Computed values

amorphous InZnO_x (In/Zn = 2/1), H atom (neighbours In at 1.81 Å (which has 5 O), In at 1.82 Å (5 O); nearest O at 2.50 and 2.59 Å) at interstitial H (charge -1; as H on metal; nearest metals In at 1.8 Å, In at 1.8 Å, In at 3.2 Å, In at 3.5 Å and In at 3.6 Å) by LAK on r2SCAN geometries (remark: such values missed their lab check, which had only other elements; a learned potential made the glass; usually not the lowest form at this charge; includes a lasting rearrangement of the glass) → NQCC C_Q for ²H 0.083 MHz, quadrupolar asymmetry parameter η$_Q$ 0.17
amorphous InGaO_x (In/Ga = 1/2), H atom (of a hydroxyl; nearest O at 0.984 and 1.84 Å; its O has In at 2.22 Å (which has 6 O), In at 2.24 Å (7 O), In at 2.35 Å (6 O)) at interstitial H (charge +1; as a hydroxyl; nearest metals Ga at 2.4 Å, In at 2.6 Å, In at 2.7 Å, In at 2.9 Å and Ga at 3.1 Å) by HSE06 on r2SCAN geometries (remark: such values missed their lab check, which had only other elements; a learned potential made the glass) → NQCC C_Q for ²H 0.234 MHz, quadrupolar asymmetry parameter η$_Q$ 0.05